DFT results

* HfZrGe$_2$Se$_8$ (C222), keeping the HfZrTi$_2$Se$_8$ lattice: r2SCAN meta-GGA mean distance to the nearest neighbour 2.567 Å, mean distance from the Ge site to its 6 nearest neighbours 2.585 Å
* MgAl$_2$ (Cmcm), keeping the InAl$_2$ lattice: r2SCAN meta-GGA mean distance to the nearest neighbour 2.863 Å, mean distance from the Mg site to its 12 nearest neighbours 3.128 Å
* CaCH2O3Cl (C2/m), -1.5% biaxial strain in the (001) plane, other dimensions held: r2SCAN meta-GGA mean distance to the nearest neighbour 1.403 Å, shortest distance from Ca to its first shell of neighbours 2.406 Å, longest distance from Ca to its first shell of neighbours 2.469 Å
* GaAl2AsSb2 (Pm), +1.5% shear strain between [010] and [100]: DFT (PBE) mean distance to the nearest neighbour 2.578 Å, shortest distance from As to its first shell of neighbours 2.492 Å, longest distance from As to its first shell of neighbours 2.584 Å
* ZrV$_2$IrSi$_4$ (Pm), keeping the ZrTa$_2$IrSi$_4$ lattice: DFT (PBEsol) mean distance to the nearest neighbour 2.513 Å, mean distance from the V site to its first shell of neighbours 2.871 Å
* CeYCo$_6$B$_4$ (P6/mmm), +3% (0001) biaxial strain, out-of-plane dimension fixed: DFT (PBEsol) mean distance to the nearest neighbour 2.240 Å, shortest distance from Y to its first shell of neighbours 2.947 Å, longest distance from Y to its first shell of neighbours 2.990 Å
* SiC$_4$ (R3m), +2% (0001) biaxial strain, out-of-plane dimension fixed: DFT (PBE) mean distance to the nearest neighbour 1.629 Å, shortest distance from C to its first shell of neighbours 1.528 Å, longest distance from C to its first shell of neighbours 1.869 Å
* In3AlO6 (R3), +1.6% biaxial strain in the (0001) plane, other dimensions held: DFT-LDA mean distance to the nearest neighbour 2.004 Å, shortest distance from In to its first shell of neighbours 2.115 Å, longest distance from In to its first shell of neighbours 2.280 Å
* MoC$_2$ (P6$_3$/mmc), keeping the MoB$_2$ lattice: r2SCAN meta-GGA mean distance to the nearest neighbour 1.939 Å, mean distance from the C site to its 3 nearest neighbours 1.858 Å
* TiSnSSe3, sheet, +2% uniaxial strain along a shortest lattice vector, other dimensions held: DFT (PBE) mean distance to the nearest neighbour 2.546 Å, height between the outermost atoms 3.091 Å, shortest distance from Sn to its first shell of neighbours 2.649 Å, longest distance from Sn to its first shell of neighbours 2.873 Å
* Ga2AlN3 (P-3m1), on the lattice of Sc2AlN3: DFT (PBE) mean distance to the nearest neighbour 2.177 Å, mean distance from the Ga site to its 6 nearest neighbours 2.212 Å
* MoCr$_2$Si$_6$ (C222), -2.4% (001) biaxial strain, out-of-plane dimension fixed: DFT (PBE) mean distance to the nearest neighbour 2.463 Å, shortest distance from Si to its first shell of neighbours 2.436 Å, longest distance from Si to its first shell of neighbours 2.582 Å
* ScGaZnO$_4$ (R3m), keeping the InGaZnO$_4$ lattice: DFT (PBE) mean distance to the nearest neighbour 2.017 Å, mean distance from the Sc site to its 6 nearest neighbours 2.189 Å
* TiSnS$_2$Se$_2$, isolated sheet: DFT (PBEsol) mean distance to the nearest neighbour 2.480 Å, height between the outermost atoms 3.650 Å, lattice constant a 3.545 Å, lattice constant b 6.363 Å, mean distance from the Sn site to its 6 nearest neighbours 2.730 Å
* InNbP$_2$Cl$_2$ (P2/m), keeping the InNbP$_2$Br$_2$ lattice: PBE+D3(BJ) mean distance to the nearest neighbour 2.511 Å, mean distance from the Cl site to its 2 nearest neighbours 2.536 Å
* CdCl$_2$, isolated sheet, +1% in-plane biaxial strain: DFT (PBEsol) mean distance to the nearest neighbour 2.634 Å, height between the outermost atoms 2.818 Å, shortest distance from Cl to its first shell of neighbours 2.634 Å, longest distance from Cl to its first shell of neighbours 2.634 Å
* Cu$_3$TeS$_3$Cl (R3m), under +1.5% shear between [1$\bar{1}$00] and [11$\bar{2}$0]: DFT (PBEsol) mean distance to the nearest neighbour 2.292 Å, shortest distance from Cl to its first shell of neighbours 2.426 Å, longest distance from Cl to its first shell of neighbours 2.429 Å
* NdFeNi4 (P-6m2), -3.6% uniaxial strain along [0001], other dimensions held: DFT (PBEsol) mean distance to the nearest neighbour 2.427 Å, shortest distance from Fe to its first shell of neighbours 2.348 Å, longest distance from Fe to its first shell of neighbours 2.348 Å
* HfSTe, isolated sheet, +3.6% in-plane biaxial strain: DFT (PBEsol) mean distance to the nearest neighbour 2.661 Å, height between the outermost atoms 3.066 Å, shortest distance from Hf to its first shell of neighbours 2.545 Å, longest distance from Hf to its first shell of neighbours 2.545 Å
* ilmenite KSbO$_3$, under +6.75% shear between [0001] and [11$\bar{2}$0]: DFT (PBE) mean distance to the nearest neighbour 2.130 Å, shortest distance from Sb to its first shell of neighbours 2.025 Å, longest distance from Sb to its first shell of neighbours 2.057 Å
* CdHgBe$_2$Se$_4$ (P3m1), keeping the CdHgBe$_2$S$_4$ lattice: DFT (PBE) mean distance to the nearest neighbour 2.242 Å, mean distance from the Se site to its first shell of neighbours 2.272 Å
* Hf$_3$CN$_2$ (P2$_1$/m), +2% (001) biaxial strain, out-of-plane dimension fixed: r2SCAN meta-GGA mean distance to the nearest neighbour 2.278 Å, shortest distance from C to its first shell of neighbours 2.259 Å, longest distance from C to its first shell of neighbours 2.303 Å
* SrMn$_2$As$_2$ (P$\bar{3}$m1), keeping the SrMn$_2$P$_2$ lattice: DFT (PBEsol) mean distance to the nearest neighbour 2.443 Å, mean distance from the As site to its 4 nearest neighbours 2.327 Å
* MoSeTe, sheet, -2.4% biaxial strain in its plane: DFT (PBEsol) mean distance to the nearest neighbour 2.572 Å, height between the outermost atoms 3.538 Å, shortest distance from Se to its first shell of neighbours 2.514 Å, longest distance from Se to its first shell of neighbours 2.514 Å